{"formula": "the aqueous equilibrium [Al(C10H13N2O8)(H2O)] ⇌ [Al(C10H12N2O8)]⁻ + H2O + H⁺", "case": "ligand, in any protonation state: ethylenediaminetetraacetate", "xc": "PBE0-D3(BJ)/SMD//B3LYP-D4 with no outer waters and a literature proton hydration energy", "remark": "the same calculation in ωB97M-V/SMD missed its lab check; the method's mean absolute error on like measurements is 4.1 log units", "pKa value at 25 °C": -2.1}
{"formula": "aqueous deprotonation reaction [Fe(C2H4NO2)(H2O)4]⁺ → [Fe(C2H4NO2)(OH)(H2O)3] + H⁺", "case": "ligand, in any protonation state: glycinate", "xc": "PBE0-D3(BJ)/SMD//B3LYP-D4 with 12 explicit outer waters", "remark": "the same calculation in ωB97M-V/SMD missed its lab check; the method's mean absolute error on like measurements is 2.2 log units", "pKa value at 25 °C": 4.5}